crystal, case, functional, remark, result
"(2×1)-reconstructed Si(100) with OH/H-capped dimers (one of each per dimer), every OH on the same side of the row", "etch step (*Si)2(*SiH)Si(OH) + HBr(g) → (*Si)2SiBr(OH) + *SiH2 (HBr breaking the Si-Si dimer bond), A = 1.18 nm² per surface cell", ωB97M-V//r2SCAN+rVV10, "not checked against measurements; a proton is already shared or passed in the adsorbed state; the surface is metastable, as it has a lower form", "pre-reaction adsorption energy, negative for a bound state -0.39 eV"
α-cristobalite SiO2(101) with 4.9 ≡Si-OH per nm² (one OH per surface Si bearing it), "etch step (*NH)(*O)2SiF + H2O(g) → (*O)2SiF(OH)···*NH2 (H2O adding across the Si-N back bond; NH in place of one of the site's O neighbours), A = 1.63 nm² per surface cell", HSE06-D3(BJ)//r2SCAN+rVV10, not checked against measurements, "pre-reaction adsorption energy, negative for a bound state -0.65 eV; ΔE from the separated reactants to the product -0.12 eV"
H-terminated Ge(100)-(2×1) (one H per dimer atom), "etch step (*Ge)2(*GeH)GeF + H2O(g) → (*Ge)2GeF(OH) + *GeH2 (H2O breaking the Ge-Ge dimer bond), 1.28 nm² slab model", r2SCAN+rVV10, not checked against measurements, pre-reaction adsorption energy (negative = favorable) -0.46 eV
bare MgO(100), "reaction H2O → OH* + H* (dissociative adsorption), 1.41 nm² cell", ωB97M-V//r2SCAN+rVV10, not checked against measurements, "adsorption energy prior to reaction, negative for binding -0.58 eV"